formula, space group, case, method, result
Zn2SnGeN4, I-4, -, "derived from HSE06, and from the study of doping limits (r²SCAN, against HSE06's band edges)", energy difference between the n-type and p-type doping limits 1.62 eV
cadmium beryllium telluride (Cd3BeTe4), P-43m, "ion: Cd, by: vacancy, directions: 1", "a search for hops corrected in HSE06 (with a learned potential, which alone relaxed some or all structures)", HSE06 hybrid-functional diffusion barrier of cadmium vacancies along the easiest route 0.96 eV